Calculations on initially bare Ru(10-10), after adsorbing 4.4 N per nm² (0.92 nm² cell) with r2SCAN+rVV10 (remark: r2SCAN+rVV10's magnetism here may be an artefact) yield a number of broken back bonds in the cell of 0.